Q: What does DFT-HSE06 give for V_O with 2 added F near the a-HfO2/a-InGaZn4O7 interface (d_int = 1.8 Å (in a-InGaZn4O7, from interface #1)) (remark: one site in one model; not checked against measurements)?
A: The binding energy (positive if bound) relative to 2 free F atoms (charge 0 before and after) is 8.95 eV.

Task: estimate the HISS result for an O vacancy with added 2 F near the interface of amorphous HfO2 on amorphous InGa3Zn2O8 (0.1 Å into the amorphous HfO2 from interface 2) (remark: one site in one model; not checked against measurements).
Answer: binding energy (positive if bound) relative to 2 free F atoms (charge 0 before and after) 10.20 eV

Task: estimate the DFT-HSE06 result for V_O with 2 added F near the a-SiO2/a-InGaZnO4 interface (d_int = 3.1 Å (in a-InGaZnO4, from interface #2)) (remark: one site in one model; a lower structure may be missing; not checked against measurements).
Answer: binding energy (positive if bound) relative to 2 free F atoms (Fermi level at the VBM of amorphous InGaZnO4) 4.33 eV and binding energy (positive if bound) relative to 2 free F atoms (Fermi level at mid-gap of amorphous InGaZnO4) 6.96 eV

Q: What does HISS give for V_O with 2 added F near the a-Al2O3/a-InGaZn4O7 interface (d_int = 0.2 Å (in a-Al2O3, from interface #1)) (remark: one site in one model; not checked against measurements)?
A: The binding energy (positive if bound) relative to 2 free F atoms (charge 0 before and after) is 10.13 eV and the binding energy (positive if bound) relative to 2 free F atoms (Fermi level at the CBM of amorphous InGaZn4O7) is 10.13 eV.

Q: What does DFT-r2SCAN give for an O vacancy with added 2 F near the interface of amorphous Al2O3 on bixbyite In2O3(001) (0.1 Å into the amorphous Al2O3 from interface 1) (remark: one site in one model; a nearby site is lower; a lower state of another sort isn't counted; a lower structure may be missing; not checked against measurements)?
A: The binding energy (positive if bound) relative to 2 free F atoms (Fermi level at the VBM of bixbyite In2O3) is 6.05 eV, the binding energy (positive if bound) relative to 2 free F atoms (Fermi level at mid-gap of bixbyite In2O3) is 7.72 eV and the binding energy (positive if bound) relative to 2 free F atoms (Fermi level at the CBM of bixbyite In2O3) is 9.39 eV.

Task: estimate the DFT-r2SCAN result for an O vacancy with added 2 F near the interface of amorphous HfO2 on amorphous InGaZnO4 (2.4 Å into the amorphous InGaZnO4 from interface 1) (remark: one site in one model; includes a wider rearrangement of the stack; a lower structure may be missing; not checked against measurements).
Answer: binding energy (positive if bound) relative to 2 free F atoms (Fermi level at the VBM of amorphous InGaZnO4) 5.53 eV, binding energy (positive if bound) relative to 2 free F atoms (Fermi level at mid-gap of amorphous InGaZnO4) 7.04 eV and binding energy (positive if bound) relative to 2 free F atoms (Fermi level at the CBM of amorphous InGaZnO4) 8.55 eV

Q: What does DFT-HSE06 give for V_O with 2 added F near the a-HfO2/a-In2O3 interface (d_int = 0.0 Å (in a-HfO2, from interface #1)) (remark: one site in one model; a lower structure may be missing; includes a wider rearrangement of the stack; not checked against measurements)?
A: The binding energy (positive if bound) relative to 2 free F atoms (Fermi level at the VBM of amorphous In2O3) is 4.72 eV, the binding energy (positive if bound) relative to 2 free F atoms (Fermi level at mid-gap of amorphous In2O3) is 6.75 eV and the binding energy (positive if bound) relative to 2 free F atoms (Fermi level at the CBM of amorphous In2O3) is 8.79 eV.

Task: estimate the DFT-HSE06 result for a regular C-C bond with added 2 F near the interface of SiO2 on the polar faces of 4H-SiC (model 4) (distance from interface 1 1.1 Å, within 4H-SiC, (0001) Si-face in contact with SiO2) (remark: one site in one model; the defect moves or rebonds away from this site; not checked against measurements).
Answer: binding energy (positive if bound) relative to 2 free F atoms (charge +2 before and after) 4.76 eV, binding energy (positive if bound) relative to 2 free F atoms (charge 0 before and after) 4.60 eV, binding energy (positive if bound) relative to 2 free F atoms (Fermi level at the VBM of 4H-SiC) 4.76 eV and binding energy (positive if bound) relative to 2 free F atoms (Fermi level at mid-gap of 4H-SiC) 4.60 eV

Task: estimate the HISS result for V_O with 2 added F near the a-Al2O3/a-InGaZnO4 interface (d_int = 0.6 Å (in a-Al2O3, from interface #1)) (remark: one site in one model; includes a wider rearrangement of the stack; not checked against measurements).
Answer: binding energy (positive if bound) relative to 2 free F atoms (charge 0 before and after) 12.53 eV

Task: estimate the HISS result for V_O with 2 added F near the a-Al2O3/a-In3GaZn2O8 interface (d_int = 6.7 Å (in a-In3GaZn2O8, from interface #2)) (remark: one site in one model; the defect moves or rebonds away from this site; a lower structure may be missing; not checked against measurements).
Answer: binding energy (positive if bound) relative to 2 free F atoms (Fermi level at the VBM of amorphous In3GaZn2O8) 2.09 eV, binding energy (positive if bound) relative to 2 free F atoms (Fermi level at mid-gap of amorphous In3GaZn2O8) 5.27 eV and binding energy (positive if bound) relative to 2 free F atoms (Fermi level at the CBM of amorphous In3GaZn2O8) 8.46 eV

Q: What does DFT-r2SCAN give for an O vacancy with added 2 F near the interface of amorphous HfO2 on amorphous In3GaZn2O8 (0.0 Å into the amorphous HfO2 from interface 2) (remark: one site in one model; includes a wider rearrangement of the stack; a lower structure may be missing; not checked against measurements)?
A: The binding energy (positive if bound) relative to 2 free F atoms (charge +2 before and after) is 5.92 eV, the binding energy (positive if bound) relative to 2 free F atoms (Fermi level at the VBM of amorphous In3GaZn2O8) is 6.36 eV, the binding energy (positive if bound) relative to 2 free F atoms (Fermi level at mid-gap of amorphous In3GaZn2O8) is 7.54 eV and the binding energy (positive if bound) relative to 2 free F atoms (Fermi level at the CBM of amorphous In3GaZn2O8) is 8.72 eV.